PBE+D3(BJ) predicts that Nb₂S₃Se (P3m1, #156) (+2% biaxial strain parallel to (0001)) has a length of lattice vector a of 3.397 angstrom, a cell length c of 11.93 angstrom, a volumetric mass density of 5.027 g/cc, a mean NN distance of 2.499 angstrom, a shortest Nb–neighbor distance in the first coordination shell of 2.463 angstrom and a longest Nb bond length in the first coordination shell of 2.610 angstrom. LDA+SOC predicts that Mo₃HfN₄ (P3̄m1, #164) has a DOS near EF (about ±0.2 eV) of 0.376 states/eV per atom. SevenNet-l3i5 (machine-learned potential) predicts that Al₂Mo (Fm3̄m, #225) has a second-order elastic constant C11 of 75.03 GPa, a second-order elastic constant C12 of 75.66 GPa and a second-order elastic constant C44 of -15.92 GPa. PET-MAD-S 1.6 (machine-learned potential) predicts that VTa₃S₁₀ (P4̄, #81) has a bulk elastic modulus of 31 GPa. r2SCAN gives CuNa₄O₃ (Cc, #9) a net magnetic moment μ of 0.12 Bohr magnetons per atom. PBE predicts that rock-salt ErSb (Fm3̄m, #225) has a calculated energy gap of 0.00 eV. PBEsol predicts that InSc₂Y₃N₆ (P3m1, #156) has a volume per atom of 12.9 Å³ per atom. PBEsol predicts that AlGaBN₃ (P3m1, #156) has a hole conductivity effective mass (directional harmonic mean) of 0.565 m_e. PBE gives a two-dimensional (2D) nanosheet of WMo₃S₈ a mean NN distance of 2.419 angstrom, a height difference Δz between the highest and lowest atoms of 3.473 angstrom, a length of lattice vector a of 6.375 angstrom, a unit-cell parameter b of 11.45 angstrom and a mean S-site bond distance (CN = 3) of 2.446 angstrom. PBEsol predicts that Ca₂NF (P3̄m1, #164) (remark: doubtful) has a hole conductivity effective mass (directional harmonic mean) of 5.359 m_e. PBEsol gives In₂PAs (P4̄m2, #115) (+1% biaxial (001) strain at constant perpendicular cell length) a strain energy per atom of 1.714 meV atom⁻¹ and an average of the two in-plane principal stresses (tension taken as positive) of 1.254 GPa. MACE-MPA-0 (machine-learned potential) gives HfIr3Rh3As4 (Amm2) (-2% biaxial strain in the (100) plane) a volume per atom of 15.7 Å³ per atom. PW91 gives Li2SnF6 (P-31m) (+1% uniaxial strain along [11-20]) an electron effective mass of 0.82 m_e. PBEsol gives L21 SnCo₂Ti a Debye characteristic temperature from elastic data of 431.6 K. LDA (VWN) predicts that Ta2PtCu (P4/mmm) (remark: doubtful) has an average Fermi velocity of 3.585 10⁵ m/s. PBE gives Mg2Zn3O5 (C2/m) (remark: doubtful) a hole conductivity effective mass (directional harmonic mean) of 1.091 m_e.